PBE run on TaZn2 in Fd-3m, +1% uniaxial strain parallel to [111] finished: lattice parameter a = 7.110 Å, density = 11.52 g/cm^3, average nearest-neighbour interatomic distance = 2.651 Å, shortest Zn–neighbor distance in the first coordination shell = 2.503 Å, d_max from Zn to its first coordination shell = 2.524 Å, mean ε_trans = -0.243 %